manganese molybdate (MnMoO4) (C2/c, #15)
functional: rVV10
remark: not the ground state
average of the 4 shortest interatomic distances from the Mn site: 2.077 Å